Simulation summary

[GGA-PBEsol] Ba2SeTe [R3m]: lowest optical phonon at the zone centre (negative if imaginary) = 63.47 cm⁻¹